Relaxed structures from a DFT study of these cases:
- a layer of atomic F on the Mo/Si-terminated tetragonal MoSi2(110) surface; 9.3 F atoms/nm²
- subsurface interstitial F under the Mo/Si-terminated tetragonal MoSi2(110) surface
- inward diffusion of F at the Mo/Si-terminated tetragonal MoSi2(110) surface
- outward diffusion of F at the Mo/Si-terminated tetragonal MoSi2(110) surface
- the transition state for diffusion of F into the Mo/Si-terminated tetragonal MoSi2(110) surface

They can include metastable forms, forms that only their symmetry keeps from distorting, and reference structures, such as a clean host or a free molecule. Many lattices were held, and may come from another functional. Learned potentials proposed many of the starting structures, and made any amorphous part.

A slab (5 F, 18 Mo and 36 Si atoms), relaxed in rev-vdW-DF2 with the first 18 atoms held:
59
Lattice="7.8727 0 0 -3.9298 6.8142 0 0 0 24.9" pbc="T T F"
Si -0.647 1.121 5.5
Mo 1.969 1.136 5.5
Si 4.585 1.15 5.5
Mo -1.965 3.407 5.5
Si 0.651 3.421 5.5
Si 3.292 3.393 5.5
Si -3.283 5.693 5.5
Si -0.642 5.664 5.5
Mo 1.974 5.678 5.5
Mo 0 0 7.773
Si 2.616 0.014 7.773
Si -1.318 2.286 7.773
Si 1.322 2.257 7.773
Mo 3.938 2.271 7.773
Si -2.612 4.529 7.773
Mo 0.004 4.543 7.773
Si 2.62 4.557 7.773
Si 1.327 6.8 7.773
Mo 1.969 1.128 10.031
Si 0.645 3.415 10.027
Si 3.293 3.384 10.039
Mo 5.904 3.404 10.04
Si -3.279 5.689 10.044
Si -0.648 5.684 10.04
Mo 1.977 5.69 10.031
Si 4.589 1.148 10.082
Si 7.215 1.122 10.068
Si 1.317 2.203 12.246
Mo -0.068 4.522 12.198
Si 2.719 4.587 12.232
Mo 3.918 2.301 12.344
Mo 3.936 6.796 12.33
Si -1.311 2.28 12.385
Si -2.606 4.531 12.365
Si -1.297 6.803 12.372
Si 1.305 6.756 12.386
F 1.016 4.043 13.969
Mo 2.006 1.108 14.589
Si 7.186 1.085 14.571
Mo 5.903 3.384 14.627
Si 4.586 1.147 14.673
Si -3.267 5.681 14.698
Si 3.391 3.349 14.76
Si -0.708 5.696 14.767
Mo 2.026 5.754 14.77
Si 0.535 2.957 15.308
Mo 0.003 0.09 16.804
Si 2.556 0.129 16.891
Si 2.703 4.497 16.863
Mo -0.014 4.622 16.916
Si 5.305 0.094 17.024
Mo 3.962 2.265 17.074
Si -1.318 2.413 17.058
Si -2.577 4.711 17.349
Si 1.281 2.263 17.67
F 1.091 6.136 18.55
F 4.024 2.305 18.997
F -2.739 4.946 18.983
F 1.137 2.403 19.291

A slab (5 F, 18 Mo and 36 Si atoms), relaxed in rev-vdW-DF2 with the first 18 atoms held:
59
Lattice="7.8727 0 0 -3.9298 6.8142 0 0 0 24.9" pbc="T T F"
Si -0.647 1.121 5.5
Mo 1.969 1.136 5.5
Si 4.585 1.15 5.5
Mo -1.965 3.407 5.5
Si 0.651 3.421 5.5
Si 3.292 3.393 5.5
Si -3.283 5.693 5.5
Si -0.642 5.664 5.5
Mo 1.974 5.678 5.5
Mo 0 0 7.773
Si 2.616 0.014 7.773
Si -1.318 2.286 7.773
Si 1.322 2.257 7.773
Mo 3.938 2.271 7.773
Si -2.612 4.529 7.773
Mo 0.004 4.543 7.773
Si 2.62 4.557 7.773
Si 1.327 6.8 7.773
Mo 1.967 1.143 10.024
Si 0.654 3.419 10.029
Mo 5.896 3.405 10.025
Mo 1.979 5.688 10.026
Si 7.218 1.131 10.064
Si 4.585 1.15 10.056
Si 3.286 3.403 10.07
Si -3.284 5.694 10.05
Si -0.646 5.672 10.068
Mo -0.011 4.565 12.225
Mo -0.004 0.007 12.295
Si 1.315 2.265 12.288
Mo 3.933 2.275 12.315
Si 5.251 4.534 12.304
Si 1.324 6.81 12.326
Si 2.616 0.015 12.356
Si -1.274 2.302 12.369
Si 2.581 4.532 12.385
Si -0.594 5.597 14.493
Mo 1.989 1.116 14.616
Si 7.165 1.058 14.589
Si 3.377 3.409 14.616
Mo 5.866 3.387 14.552
Si -3.23 5.666 14.587
Mo 2.014 5.697 14.581
Si 4.58 1.109 14.666
F 0.882 3.078 14.908
Mo 0.121 4.431 16.549
Si -1.232 6.634 16.727
Si -1.212 2.239 16.756
Si 2.666 4.451 16.824
Mo 3.984 6.729 16.783
Mo 3.995 2.188 16.864
Si -2.52 4.433 16.898
Si 1.487 1.934 17.227
Si 1.45 6.618 17.171
F 4.809 0.68 18.564
Si -3.78 6.589 19.308
F -2.298 6.216 19.873
F 3.155 5.458 20.005
F -0.237 1.137 20.102

A slab (5 F, 18 Mo and 36 Si atoms), relaxed in rev-vdW-DF2 with the first 18 atoms held:
59
Lattice="7.8727 0 0 -3.9298 6.8142 0 0 0 24.9" pbc="T T F"
Si -0.647 1.121 5.5
Mo 1.969 1.136 5.5
Si 4.585 1.15 5.5
Mo -1.965 3.407 5.5
Si 0.651 3.421 5.5
Si 3.292 3.393 5.5
Si -3.283 5.693 5.5
Si -0.642 5.664 5.5
Mo 1.974 5.678 5.5
Mo 0 0 7.773
Si 2.616 0.014 7.773
Si -1.318 2.286 7.773
Si 1.322 2.257 7.773
Mo 3.938 2.271 7.773
Si -2.612 4.529 7.773
Mo 0.004 4.543 7.773
Si 2.62 4.557 7.773
Si 1.327 6.8 7.773
Mo 1.971 1.129 10.034
Si 0.645 3.416 10.026
Si 3.295 3.387 10.041
Mo 5.902 3.403 10.04
Si -3.28 5.689 10.045
Si -0.649 5.682 10.039
Mo 1.979 5.69 10.033
Si 4.589 1.149 10.077
Si 7.217 1.123 10.062
Si 1.324 2.214 12.248
Mo -0.062 4.522 12.193
Mo 3.931 2.296 12.347
Si 2.699 4.584 12.252
Mo 3.939 6.8 12.332
Si -1.306 2.283 12.374
Si -2.606 4.521 12.362
Si -1.292 6.801 12.368
Si 1.305 6.76 12.373
F 0.963 4.004 14.013
Mo 1.996 1.104 14.595
Si 7.192 1.09 14.575
Si -3.276 5.683 14.631
Si 4.585 1.137 14.655
Si 3.37 3.348 14.746
Mo 5.891 3.397 14.677
Mo 2.018 5.734 14.721
Si -0.698 5.702 14.799
Si 0.554 2.954 15.397
Mo 3.912 6.812 16.775
Si 2.522 0.147 16.905
Si 2.579 4.47 16.872
Si 5.292 0.076 17.02
Si 6.58 2.232 17.047
Mo 3.97 2.277 17.046
Mo -0.037 4.643 17.003
Si 5.156 4.607 17.035
Si 1.29 2.145 17.754
F -1.856 4.579 18.548
F 1.027 6.112 18.553
F 4.041 2.42 18.988
F 1.141 2.285 19.372

A slab (5 F, 18 Mo and 36 Si atoms), relaxed in rev-vdW-DF2 with the first 18 atoms held:
59
Lattice="7.8727 0 0 -3.9298 6.8142 0 0 0 24.9" pbc="T T F"
Si -0.647 1.121 5.5
Mo 1.969 1.136 5.5
Si 4.585 1.15 5.5
Mo -1.965 3.407 5.5
Si 0.651 3.421 5.5
Si 3.292 3.393 5.5
Si -3.283 5.693 5.5
Si -0.642 5.664 5.5
Mo 1.974 5.678 5.5
Mo 0 0 7.773
Si 2.616 0.014 7.773
Si -1.318 2.286 7.773
Si 1.322 2.257 7.773
Mo 3.938 2.271 7.773
Si -2.612 4.529 7.773
Mo 0.004 4.543 7.773
Si 2.62 4.557 7.773
Si 1.327 6.8 7.773
Mo 1.97 1.128 10.034
Mo -1.966 3.413 10.044
Si 0.65 3.421 10.041
Si 3.293 3.393 10.048
Si -0.65 5.677 10.04
Mo 1.971 5.687 10.03
Si 4.592 5.686 10.042
Si 7.218 1.124 10.06
Si 4.587 1.152 10.058
Si 1.327 2.212 12.254
Mo 3.932 2.285 12.322
Mo -0.011 4.527 12.258
Si 2.666 4.575 12.289
Si -1.299 6.796 12.344
Si 1.312 6.8 12.319
Mo 3.923 6.8 12.312
Si -1.306 2.3 12.371
Si 5.262 4.523 12.358
F 0.898 3.863 14.147
Si 7.153 1.095 14.535
Mo 1.961 1.05 14.551
Si 4.542 1.124 14.648
Mo 5.866 3.411 14.639
Mo 1.943 5.695 14.628
Si 4.564 5.687 14.646
Si 3.366 3.376 14.674
Si -0.721 5.658 14.774
Si 0.596 2.722 15.677
Si 2.505 0.07 16.821
Mo 7.802 0.103 16.787
Mo 3.894 2.28 16.829
Si 2.549 4.589 16.832
Si 6.343 2.282 17.003
Si 5.215 0.106 17.083
Mo -0.066 4.531 17.11
Si 5.028 4.629 17.134
Si 0.699 2.211 18.311
F 2.424 2.284 18.624
F -1.917 4.637 18.614
F 0.875 6.118 18.583
F 0.248 2.079 19.871
